monoclinic V3CeCa3NaO13 in No. 4 by r2SCAN+U => density 3.76 g/cm³, energy above competing phases 25 meV/atom